DFT results

Within MACE-MPA-0+D3(BJ) (machine-learned potential), a neutral Ti-on-Pt antisite defect (Ti(Pt)) (next to 3 Ge, 1 Si and 4 Ti) in Pt2Ti2GeSi (R3m) (24-atom supercell, referenced to the pure elements) is found to have a defect formation energy of 3.5 eV.

Within PBEsol, a neutral Ga vacancy (next to 3 As and 1 P) in In2Ga2PAs3 (R3m) (32-atom cell, from the pure elements) is found to have a defect formation energy of 3.3 eV.

Within PBE+D3(BJ), a neutral Se-on-W antisite defect (Se(W)) (site 1 of 2) in MoW2NbSe8 (Pmm2) (24-atom supercell, referenced to the pure elements) is found to have a defect formation energy of 3.6 eV.

A neutral Ni-on-Al antisite defect (Ni(Al)) in AlCuNi (P3m1) (27-atom supercell, referenced to the pure elements) was studied in vdW-DF-C09 (remark: doubtful: it includes the strain energy of another functional's geometry), where its defect formation energy equals -0.6 eV.

A neutral Cu-on-Be antisite defect (Cu(Be)) in CdCuBe4 (F-43m) (24-atom supercell, referenced to the pure elements) was studied in WC (remark: doubtful: it includes the strain energy of another functional's geometry), where its defect formation energy equals -0.6 eV.

A neutral vacancy on the O sublattice (V(O)) in stishovite (silicon dioxide) (24-atom cell, Si-rich growth conditions) was studied in PBEsol, where its defect formation energy equals 2.3 eV.

Within PET-OMat-S (machine-learned potential), a neutral Sn-on-Ge antisite defect (Sn(Ge)) (site 2 of 7) in ordered Sn0.125Ge0.875 (P3m1) (32-atom cell, Sn-rich growth conditions) is found to have a defect formation energy of 0.2 eV.

Within r²SCAN+rVV10, a neutral Se vacancy (site 1 of 4) in TaMoSe4 (Cm) (36-atom cell, from the pure elements) is found to have a defect formation energy of 3.0 eV.

Within PBEsol, a neutral Sn vacancy in SnGe2 (P-3m1) (24-atom cell, Ge-rich) is found to have a defect formation energy of 2.5 eV.

Within PBE+D3(BJ), a neutral Ta interstitial in TaW2MoSe8 (Pmm2) (24-atom cell, from the pure elements) is found to have a defect formation energy of 3.6 eV.

A neutral Mg-on-Zn antisite defect (Mg(Zn)) in ordered Mg0.75Zn0.25O (R-3m) (32-atom supercell, referenced to the pure elements) was studied in MACE-MPA-0 (machine-learned potential), where its defect formation energy equals -2.8 eV.

A neutral vacancy on the Sn sublattice (V(Sn)) in SnSi5 (P2/m) (24-atom cell, Sn-rich growth conditions) was studied in SevenNet-0 (machine-learned potential), where its defect formation energy equals 1.4 eV.